{"compound": "Ra2YPaO6", "space_group": "I4/m", "method": "TASK", "calculated excess of the least direct gap over the band gap in TASK [eV]": 0.02}
{"compound": "Ruddlesden-Popper Al2Gd2O7Sr", "method": "TASK", "calculated excess of the least direct gap over the band gap in TASK [eV]": 0.44}
{"compound": "AlAsO6Sr2", "space_group": "No. 225", "method": "TASK", "calculated excess of the least direct gap over the band gap in TASK [eV]": 0.00}
{"compound": "tripotassium hexafluorogallate (K3GaF6)", "space_group": "No. 225", "method": "TASK", "calculated excess of the least direct gap over the band gap in TASK [eV]": 0.00}
{"compound": "dilithium metasilicate (Li2SiO3)", "space_group": "No. 36", "method": "TASK", "calculated excess of the least direct gap over the band gap in TASK [eV]": 0.29}
{"compound": "BF6Na", "space_group": "No. 2", "method": "TASK", "calculated excess of the least direct gap over the band gap in TASK [eV]": 0.01}
{"compound": "elpasolite cesium lithium lanthanum chloride", "method": "TASK", "calculated excess of the least direct gap over the band gap in TASK [eV]": 0.00}
{"compound": "F5GaK2", "space_group": "No. 123", "method": "TASK", "calculated excess of the least direct gap over the band gap in TASK [eV]": 0.02}
{"compound": "CsCuTe3Zr", "space_group": "No. 63", "method": "TASK", "calculated excess of the least direct gap over the band gap in TASK [eV]": 0.00}
{"compound": "Li2O2Zn", "space_group": "No. 142", "method": "TASK", "calculated excess of the least direct gap over the band gap in TASK [eV]": 0.00}
{"compound": "cubic double perovskite MgO6Sr2Te", "method": "TASK", "calculated excess of the least direct gap over the band gap in TASK [eV]": 0.00}
{"compound": "Al2O12Sr3Te2", "space_group": "No. 115", "method": "TASK", "calculated excess of the least direct gap over the band gap in TASK [eV]": 0.00}